| Formula | System | Method | Remark | Result |
|---|---|---|---|---|
| Si(100)-(2×1), with one Cl on each dimer atom | surface Si atom (bonded to 3 Si, and to I of the adsorbate; 1.9 Å below the adsorbate-free surface's top heavy atom) beside reacted HfI4 (split into ClHfI3 (with Cl from the slab, with no bond to the surface) and I (on Si)), coverage 0.85 per nm² | PBEsol ΔSCF on r²SCAN+rVV10 geometries | its lab check passed, but had no case like this; other products may be lower | silicon 2p3/2 ionisation energy referred to the adsorbate-free surface's vacuum level after calibration against a single measured line 105.57 eV; Si 2p3/2 binding energy shift relative to the substrate peak 0.56 eV |
| sapphire (Al2O3) | carbon-nitrogen pair (C_O–N_O), charge -1, atom: C with 1 N at 1.85 Å and 4 Al at 1.90 to 2.08 Å, part of the defect | r²SCAN ΔSCF | such values missed their lab check | initial-state C 1s binding-energy shift with respect to the C_Al defect with charge +1 -10.04 eV |
| SiBr4(ads) on Si-terminated TiSi2(111), C54 phase | - | optB88-vdW//rev-vdW-DF2 | the same calculation in rev-vdW-DF2 missed its lab check on binding energies | ΔG_ads (harmonic approximation, 200 °C, 10 Pa) 0.68 eV; ΔG_ads (harmonic approximation, 300 °C, 10 Pa) 0.93 eV; ΔG_ads (harmonic approximation, 400 °C, 10 Pa) 1.18 eV |
| O2 molecule at an interstitial site in amorphous InGaZnO with an In:Ga:Zn ratio of 5:1:6 | at a site beside a void where it rests at charge 0 as a triplet O2 molecule, with O bonded to Zn at 2.41 Å, and O bonded to Zn at 2.44 Å, Zn at 2.47 Å, Fermi level at the conduction band minimum, against O2 gas | r2SCAN | a learned potential made the glass; not checked against measurements, and a related check on crystals missed; without dispersion; one site in one model | formation energy in charge state 0 0.81 eV; formation energy in charge state -1 0.48 eV |
| the aqueous cleavage of the Si-N bond of SiH(OH)2-NHSiH3 (a cluster model of silicon nitride) by OH⁻ | 3 further explicit waters, etchant at 1 mol/L, associative path | DLPNO-CCSD(T)/CBS//B3LYP-D4 plus ωB97M-V/SMD solvation | this method missed its lab check; in ωB97M-V/SMD it lies below a neighboring minimum, so is no barrier from that side | free energy of the third transition state (Si-N bond breaking) with respect to the isolated reactants at 25 °C 38.3 kJ/mol |
| InN | - | HSE06 (partly with r²SCAN force constants) + 3- and 4-phonon and isotope scattering | not checked against measurements | average phonon scattering rate at 0.5 THz and 300 K 1.3 ns⁻¹; average phonon scattering rate at 1 THz and 300 K 2.5 ns⁻¹; average phonon scattering rate at 1.5 THz and 300 K 4.7 ns⁻¹; average phonon scattering rate at 2 THz and 300 K 9.5 ns⁻¹; average phonon scattering rate at 3 THz and 300 K 38 ns⁻¹; average phonon scattering rate at 4 THz and 300 K 25 ns⁻¹ |
| monoclinic Ga2O3 | antimony-for-gallium substitution, on the 4i site with 6 O neighbours at a mean 2.00 Å, with the pure elements as reservoirs | r²SCAN with HSE06 band edges | not checked against measurements | energy of defect formation with the Fermi level at the gap centre 1.14 eV; stable charge state q at midgap EF 2 e |
| an isolated pair of neutral Cl and Ba atoms | lowest electronic state found, relative to the separate atoms | scalar-relativistic Hartree-Fock | not checked against measurements | E_int at R = 2 Å 1.608 eV; E_int at R = 2.2 Å -1.653 eV |
| isolated system of one neutral palladium atom and one neutral lanthanum atom | lowest electronic state found | scalar-relativistic r²SCAN | - | highest occupied orbital eigenvalue εH at 0.8 Å -3.02 eV; highest occupied orbital eigenvalue εH at 0.9 Å -2.13 eV; highest occupied orbital eigenvalue εH at 1 Å -1.92 eV; highest occupied orbital eigenvalue εH at 1.1 Å -2.27 eV; highest occupied orbital eigenvalue εH at 1.2 Å -2.50 eV; highest occupied orbital eigenvalue εH at 1.3 Å -2.62 eV |
| Cl on O's site in amorphous In-Zn oxide (In:Zn = 1:3) | - | DD-PBE0 | a learned potential made the glass; not checked against measurements | standard deviation across sites of the reaction energy ΔE for V_O (q = 0) + ½Cl2 → filled vacancy (q = +1) at EF = E_CBM 0.63 eV; standard deviation across sites of the reaction energy ΔE for V_O (q = +2) + ½Cl2 → filled vacancy (q = +1) at EF = E_CBM 0.73 eV |
| unsupported 5-cation-layer ZrO2 (111) slab cleaved from the centrosymmetric orthorhombic Pbcn phase | indexed on a 5.0 × 5.6 × 5.2 Å cell, with 4 H2O taken up on each face per 48 Å² cell | PBEsol on r²SCAN+rVV10 geometries | not checked against measurements; the Pbcn crystal isn't quite a minimum | relative energy ΔE taking the bulk m-phase (P21/c) and isolated H2O at 0 K as zero 45.1 meV per cation |
| Al(acac)Cl2 adsorbed on Al-terminated θ-CuAl2(001) | acac: acetylacetonate | rev-vdW-DF2 | this method missed its lab check on binding energies; an adsorbate has partly split | ΔG_ads (harmonic approximation, 200 °C, 10 Pa) -0.55 eV; ΔG_ads (harmonic approximation, 300 °C, 10 Pa) -0.24 eV; ΔG_ads (harmonic approximation, 400 °C, 10 Pa) 0.07 eV |